DFT results

| Crystal | Space group | System | Functional | Remark | ⁹¹Zr Fermi contact term A_iso [MHz] |
|---|---|---|---|---|---|
| baddeleyite (zirconia) | - | complex of a nitrogen dopant on an oxygen site and a chlorine dopant on an oxygen site, charge +3, spin 1/2, on the O site with 3 Zr at a mean 2.09 Å and the O site with 3 Zr at a mean 2.09 Å, about C1 symmetry, nucleus: Zr with 7 O at 2.03 to 2.28 Å, 3.1 Å from the atom with the most spin | PBEsol on HSE06 geometries | the isotropic part is numerically unsure by about 3 MHz; the isotropic part lacks core polarization | -21.9 |
| HfZrO4 | Pc | Rh on Hf's site, polar orthorhombic phase, Hf and Zr in alternate (001) planes, charge 0, spin 1/2, about C1 symmetry, nucleus: Zr with 7 O at 2.08 to 2.30 Å, 3.65 Å from the atom with the most spin | DD-PBE0 on HSE06 geometries | hardly checked against measurements for such a metal; the isotropic part is numerically unsure by about 3 MHz; the isotropic part lacks core polarization | -6.73 |